First-principles data

compound; space group; method; net moment [μB per atom]
HfVSi4C6; Cm, No. 8; hybrid DFT (HSE06); 0.08